When TiV2C2 [Immm] is calculated with DFT-HSE06, the energy of formation is -0.8 eV per atom. We ran optPBE-vdW on rhombohedral NiLa<sub>2</sub>MnO<sub>6</sub> [R-3] and found that its energy of formation is -2.7 eV per atom. When CeSF [P6<sub>3</sub>/mmc] is calculated with TM (remark: doubtful: it includes the strain energy of another functional's geometry), the energy of formation is -3.1 eV per atom. We ran TM on Rh<sub>8</sub>Co [I4/mmm] (remark: doubtful: it includes the strain energy of another functional's geometry) and found that its energy of formation is 0.0 eV per atom. When Sc<sub>6</sub>Bi<sub>2</sub>SbSe<sub>3</sub> [C2/m] is calculated with DFT-PBEsol, the energy of formation is -1.2 eV per atom. We ran DFT-PBEsol on Ca6STeSe4 [C2/m] and found that its energy of formation is -2.0 eV per atom. We ran PET-OMat-S (machine-learned potential) on Mn<sub>3</sub>Al<sub>5</sub> [Cmmm] and found that its energy of formation is -0.2 eV per atom. We ran MACE-MPA-0 (machine-learned potential) on TiVAl [I4mm] and found that its energy of formation is -0.2 eV per atom. We ran PET-MAD-S 1.6 (machine-learned potential) on Sn<sub>5</sub>SiC<sub>4</sub> [R3m] (remark: doubtful: it includes the strain energy of another functional's geometry) and found that its energy of formation is 0.7 eV per atom. When Au<sub>4</sub>Hf<sub>2</sub>Se<sub>5</sub>S [Pm] is calculated with DFT-PBEsol, the energy of formation is -0.6 eV per atom. When V<sub>5</sub>Ta [P-62m] is calculated with DFT-HSE06 (remark: doubtful: it includes the strain energy of another functional's geometry), the energy of formation is 0.3 eV per atom. When Sn<sub>6</sub>GePb<sub>5</sub> [P3m1] is calculated with PET-OMat-S (machine-learned potential), the energy of formation is 0.2 eV per atom.